DFT results

RPBE//rev-vdW-DF2 predicts that the reaction RhCp(CO)2* + H* → Rh(CO)2* + CpH* on Rh(211) (remark: a bond is so stretched that an adsorbate may be little more than its pieces; the saddle is only one stage's, and another may be higher; DFT didn't follow the whole path) has a barrier height from the separately adsorbed reactants of 0.88 eV. RPBE//rev-vdW-DF2 gives the reaction Mo(Cp)* + O* → Mo* + cyclo[CH(O)CHCHCHCH]* on Mo(110) (remark: the saddle has no imaginary mode on a rigid slab; the saddle is only one stage's, and another may be higher; a lower path, on which other bonds change too, may exist; the barrier may be far too high, as the path may not begin at the reactant's lowest pose; DFT didn't follow the whole path) a barrier height from the separately adsorbed reactants of 2.32 eV. rev-vdW-DF2 gives the reaction CH2CH(CH)O* + O* → CHCH(CH)O* + OH* on Ir(211) (remark: this method missed its lab check) a barrier height from the separately adsorbed reactants of 1.58 eV. rev-vdW-DF2 gives the Ru(CH2CHCHCH2) + O → Ru(CH2CHCCH2) + OH reaction with all species adsorbed on Ru(10-15) (remark: this method missed its lab check) a barrier height from the separately adsorbed reactants of 2.05 eV. r2SCAN+rVV10//rev-vdW-DF2 predicts that the reaction H2* + F* → HF* + H* on Si-terminated C49-TiSi2(021) (axes a < c < b) (remark: the same calculation in rev-vdW-DF2 missed its lab check) has a barrier height from the separately adsorbed reactants of 1.22 eV. rev-vdW-DF2 gives the reaction AlH3I* + TiI3* → TiHI3* + AlH2I* on the Al-terminated Al3Ti(110) surface (remark: this method missed its lab check) a barrier height from the separately adsorbed reactants of 0.24 eV. r2SCAN+rVV10//rev-vdW-DF2 predicts that the elementary step MoOCl4* + H* → MoOCl3* + HCl* on β-Mo2N(001) with mixed Mo/N termination (remark: the same calculation in rev-vdW-DF2 missed its lab check; probably too high; only an estimate, as no saddle converged) has a barrier height from the separately adsorbed reactants of 1.25 eV. rev-vdW-DF2 gives the reaction Mo((CH3)3CN)2(N(CH3)2)2* + H* → Mo((CH3)3CN)2(N(CH3)2)* + HN(CH3)2* on Si-terminated Mo3Si(110) (remark: this method missed its lab check; a lower path, on which other bonds change too, may exist) a barrier height from the separately adsorbed reactants of 1.15 eV.